{"formula": "Mn4BBi2", "sg": "I4/mcm", "xc": "DFT-r2SCAN", "atomic volume [Å^3/atom]": 17.5}